DFT-PBEsol predicts that LaNbSi3 (I4mm) has an electron-phonon-coupling-weighted log-average phonon energy of 14.8 meV, a London magnetic penetration depth of the defect-free crystal of 83 nm, a clean-limit coherence length of 58 nm, a relative width of the superconducting gap distribution on the Fermi surface of 48 % and a λ⟨ω²⟩ of 312 meV². DFT-PBEsol gives TaGe (No. 62) an electron-phonon-coupling-weighted log-average phonon energy of 9.4 meV, a London magnetic penetration depth of the defect-free crystal of 73 nm, a clean-limit coherence length of 22 nm, a relative width of the superconducting gap distribution on the Fermi surface of 36 % and a λ⟨ω²⟩ of 206 meV². DFT-PBEsol gives trigonal barium disilicide (No. 164) an electron-phonon-coupling-weighted log-average phonon energy of 19.9 meV, a London magnetic penetration depth of the defect-free crystal of 58 nm, a clean-limit coherence length of 1798 nm and a λ⟨ω²⟩ of 263 meV². DFT-r2SCAN gives GaNb₄B (No. 63) (spin-orbit: if heavy) an electron-phonon-coupling-weighted log-average phonon energy of 19.8 meV, an intrinsic London penetration depth from r²SCAN, with any correction for spin-orbit coupling of 73 nm, an intrinsic coherence length ξ0 (r²SCAN, SOC-corrected where applicable) of 382 nm and a λ × mean-squared phonon energy from r2SCAN (SOC correction included, if any) of 257 meV². DFT-PBEsol gives 1T-titanium diselenide an electron-phonon-coupling-weighted log-average phonon energy of 15.1 meV, a London magnetic penetration depth of the defect-free crystal of 85 nm, a clean-limit coherence length of 330 nm, a relative width of the superconducting gap distribution on the Fermi surface of 113 % and a λ⟨ω²⟩ of 161 meV². DFT-r2SCAN predicts that Ag4Ga (P21/m) (spin-orbit: if heavy) has an electron-phonon-coupling-weighted log-average phonon energy of 9.2 meV, an intrinsic London penetration depth from r²SCAN, with any correction for spin-orbit coupling of 34 nm, an intrinsic coherence length ξ0 (r²SCAN, SOC-corrected where applicable) of 8786 nm and a λ × mean-squared phonon energy from r2SCAN (SOC correction included, if any) of 50 meV². DFT-PBEsol gives Ti3AlC4 (Pm-3m) an electron-phonon-coupling-weighted log-average phonon energy of 41.1 meV, a London magnetic penetration depth of the defect-free crystal of 50 nm, a clean-limit coherence length of 718 nm and a λ⟨ω²⟩ of 944 meV². DFT-PBEsol gives CrB-type strontium monosilicide an electron-phonon-coupling-weighted log-average phonon energy of 19.1 meV and a λ⟨ω²⟩ of 115 meV². DFT-PBEsol gives In₅Mg₆Sr₃ (No. 71) an electron-phonon-coupling-weighted log-average phonon energy of 9.7 meV, a London magnetic penetration depth of the defect-free crystal of 71 nm, a clean-limit coherence length of 816 nm and a λ⟨ω²⟩ of 90 meV². DFT-PBEsol predicts that CuNbSi (No. 129) has an electron-phonon-coupling-weighted log-average phonon energy of 22.1 meV and a λ⟨ω²⟩ of 96 meV². DFT-r2SCAN gives MoVB₂ (No. 38) (spin-orbit: if heavy) an electron-phonon-coupling-weighted log-average phonon energy of 36.3 meV, an intrinsic London penetration depth from r²SCAN, with any correction for spin-orbit coupling of 42 nm, an intrinsic coherence length ξ0 (r²SCAN, SOC-corrected where applicable) of 388 nm, a relative width of the superconducting gap distribution on the Fermi surface in r2SCAN, with any spin-orbit coupling correction of 42 % and a λ × mean-squared phonon energy from r2SCAN (SOC correction included, if any) of 875 meV². DFT-PBEsol predicts that PdScGe (No. 189) has an electron-phonon-coupling-weighted log-average phonon energy of 13.4 meV, a London magnetic penetration depth of the defect-free crystal of 67 nm, a clean-limit coherence length of 202 nm, a relative width of the superconducting gap distribution on the Fermi surface of 33 % and a λ⟨ω²⟩ of 157 meV².